{"formula": "SrGa2Se4", "sg": "I422", "xc": "r²SCAN+rVV10", "static k value": 10.4}
{"formula": "BaPtAl", "sg": "No. 198", "xc": "DFT (r2SCAN)", "width of the photon-energy interval showing hyperbolic behaviour [eV]": 0.00, "CIELAB chroma C*ab": 15, "lightness L*": 75, "color coordinate a*": -12, "CIELAB b*": 9, "lowest of the three principal plasma energies [eV]": 3.08}
{"formula": "beta-trilead bis(orthophosphate)", "sg": "No. 166", "experimental value": "Pb3(PO4)2 (C2/c): density 7.45 g/cm³", "xc": "r²SCAN+rVV10", "density [g cm⁻³]": 7.78, "energy relative to competing phases [meV per atom]": 5, "cohesive energy [eV per atom]": 5.12}
{"formula": "IrTe6Br3", "sg": "No. 167", "xc": "r²SCAN+D4", "splitting between the spin-up and spin-down valence band maxima [eV]": 0.00}
{"formula": "Li2Zn2GeTe5", "sg": "No. 5", "xc": "r²SCAN with spin-orbit coupling", "CBM spin splitting (r2SCAN) [meV]": 22, "αR (CBM, r2SCAN) [eV Å]": 0.24, "fraction of the CBM spin texture along a single axis (r2SCAN) [%]": 73, "overall single-axis fraction of the CBM spin texture (r2SCAN) [%]": 73, "valley splitting Δv of the valence band edge at the r²SCAN level [meV]": 0.000}
{"formula": "SrCuScS3", "sg": "Cmcm", "xc": "r²SCAN, of the electrons alone", "real part of the refractive index": 2.614}
{"formula": "Tl2Se3Cl2", "sg": "No. 3", "xc": "G0W0 with spin-orbit coupling", "calculated band gap Eg [eV]": 2.62}
{"formula": "RbFeS2", "sg": "No. 15", "xc": "r²SCAN+rVV10", "average volume per atom [Å3/atom]": 26.1}
{"formula": "bismuth thioiodide (BiSI)", "sg": "No. 59", "xc": "a calculation of effective masses (r²SCAN on HSE06+D3's structure, without spin-orbit coupling)", "mh* along the lightest direction [m0]": 0.23, "hole effective mass in the heaviest direction [m0]": 1.59, "splitting between the top two valence bands at the VBM [eV]": 0.66, "smallest splitting between the lowest and next conduction bands near the conduction band minimum [eV]": 0.00, "smallest energy separation to the next band among states near the valence band maximum [eV]": 0.00}
{"formula": "RbNaNb2O6", "sg": "Amm2", "case": "no spin", "xc": "DFT (r2SCAN)", "formation enthalpy [eV per atom]": -2.71}
{"formula": "CuCdSb", "sg": "No. 216", "xc": "r²SCAN+rVV10", "formation enthalpy [eV per atom]": -0.03}
{"formula": "cubic bismuth(III) fluoride", "xc": "hybrid DFT (HSE06)", "calculated direct gap Eg^dir [eV]": 5.95}
{"formula": "Si12O23", "sg": "No. 1", "xc": "DFT (r2SCAN)", "average volume per atom [Å3/atom]": 14.6}
{"formula": "V2Mo3Si3", "sg": "No. 42", "xc": "r²SCAN+rVV10", "transport spin polarization (negative if minority spins dominate) [%]": 0.0, "Fermi velocity vF [10⁵ m/s]": 2.19, "minimum plasma energy ħω_p over all directions [eV]": 2.35, "electron mean free path–resistivity product λρ_0 [10⁻¹⁶ Ω m²]": 19.5, "ρλ along the best axis [10⁻¹⁶ Ω m²]": 18.0, "resistivity times electron mean free path along the axis where the product is largest [10⁻¹⁶ Ω m²]": 21.5}
{"formula": "cesium trifluorostannate (CsSnF3)", "sg": "No. 9", "xc": "r²SCAN+rVV10", "formation enthalpy [eV per atom]": -2.72}
{"formula": "Cs2LiTaS4", "sg": "No. 70", "xc": "hybrid DFT (HSE06)", "formation enthalpy [eV per atom]": -1.43}